enargite-type copper(I) tetrathiophosphate, Er-for-Cu substitution, 2a (0, 0.15, 0), allowed μ$_{i}$ giving the lowest defect ΔH$_{f}$ by r2SCAN with HSE06 band edges -> formation energy E$_{f}$ of the defect with charge +2 for a Fermi level at the top of the valence band 1.22 eV, formation energy E$_{f}$ of the defect with charge +1 for a Fermi level at the top of the valence band 2.41 eV, formation energy E$_{f}$ of the defect with charge 0 for a Fermi level at the top of the valence band 3.73 eV, formation energy E$_{f}$ of the defect with charge -1 for a Fermi level at the top of the valence band 5.88 eV, formation energy E$_{f}$ of the defect with charge -2 for a Fermi level at the top of the valence band 7.25 eV
La$_{3}$BeAlS$_{7}$ (space group P6$_{3}$), Pr-for-La substitution by r2SCAN with HSE06 band edges (remark: 4f levels left out) -> trap level E$_{t}$ − E$_{v}$ (0/1+) 0.01 eV, donor ionization energy (0/1+) 3.00 eV
tungstenite (tungsten disulphide) (space group P6$_{3}$/mmc), sulfur–tungsten divacancy by HSE06 (remark: v_S–v_W(-3) may not be converged; at or just beyond a band edge in HSE06) -> trap level E$_{t}$ − E$_{v}$ (3-/2-) 1.51 eV, trap depth E$_{c}$ − E$_{t}$ (3-/2-) 0.00 eV
SrCu$_{2}$O$_{4}$ (space group I4$_{1}$/a), (001) surface plane, outermost layer a half layer of Cu, subsurface 2 O by r2SCAN -> surface energy per unit area 1.08 J/m^2
ordered ZnTe$_{0.5}$Se$_{0.5}$ (space group P3m1), neutral Se vacancy, Se-rich limit by r2SCAN+rVV10 -> defect formation energy 3.90 eV
BaZn2(AsO4)2 (space group P21/c), As vacancy, site 4e at 0.06 0.09 0.74 by r2SCAN with HSE06 band edges -> acceptor ionization energy (1-/0) 2.91 eV, trap depth E$_{c}$ − E$_{t}$ (1-/0) 2.29 eV, trap level E$_{t}$ − E$_{v}$ (3-/2-) 3.99 eV, trap depth E$_{c}$ − E$_{t}$ (3-/2-) 1.21 eV
ZnSn$_{0.5}$Ge$_{0.5}$P$_{2}$ (space group I-42d), chemically disordered alloy by HSE06 -> theoretical band gap with SOC 1.83 eV, theoretical E$_{g}$ (direct) 1.95 eV, theoretical band gap bowing parameter 0.52 eV
weberite-type La$_{3}$TaO$_{7}$ (space group Cmcm), (011) surface plane, outermost layer O, subsurface 2 O by r2SCAN -> E$_{SS}$ − E$_{V}$ (filled surface states) 0.33 eV, mean in-plane tensile surface stress 1.6 N/m